a-InGaZnO4 (low density, 5.53 g/cc), O atom (bonded to 1 In, 1 Ga and 1 Zn; 2.78 Å from the defect) at an O vacancy holding two H (charge 0; as two H on metals; the missing O was bonded to 1 In and 2 Ga; nearest metals Ga at 1.6 Å, In at 2.2 Å, Ga at 2.5 Å, Zn at 2.9 Å and Ga at 3.6 Å) by HSE06 on r2SCAN geometries (remark: such values missed their lab check; a learned potential made the glass) => C_Q(¹⁷O) 5.56 MHz